First-principles data

amorphous In-Ga-Zn oxide (In:Ga:Zn = 2:1:3), O atom (bonded to 2 In and 1 Zn; 3.16 Å from the defect) at interstitial H (charge -1; as H on metal; nearest metals Ga at 1.6 Å, Zn at 1.9 Å, Zn at 3.1 Å, In at 3.2 Å and In at 3.3 Å) by HSE06 on r2SCAN geometries (remark: such values missed their lab check; a learned potential made the glass; usually not the lowest form at this charge; includes a lasting rearrangement of the glass) -> quadrupole coupling C_Q of ¹⁷O 5.32 MHz
aqueous reaction H3PO4 + Sc(OH)2(NHScF(OH)(H2O))(H2O) → ScF(OH)(OP(O)(OH)2)(H2O) + Sc(OH)2(NH2)(H2O), undissociated molecules at 1 mol/L in pure water, no explicit solvent by LC-ωPBE-D3(BJ)/SMD//B3LYP-D4 (remark: checked against only a few measurements) -> Gibbs energy of reaction at 25 °C -101.6 kJ/mol
reaction H2* → 2 H* on Si-terminated tetragonal WSi2(112) precovered with 12.1 Si per nm², 1.24 nm² cell by rev-vdW-DF2 (remark: this method missed its lab check on clean surfaces' barriers; the surface itself rearranges) -> activation barrier from the adsorbed reactant 0.95 eV, reverse activation barrier from the separately adsorbed products 1.40 eV, energy of the transition state relative to the gas-phase reactant 0.88 eV, energy of the transition state less that on the clean surface, both relative to the gas 0.30 eV
zinc-blende InP (F-43m), Au on In's site, charge +1, spin 3/2, about Td symmetry by DD-PBE0 on HSE06 geometries (remark: the ground state is unsure) -> net spin on all the Au atoms 0.44 electrons, net spin on all the In atoms 0.25 electrons, net spin on all the P atoms 2.31 electrons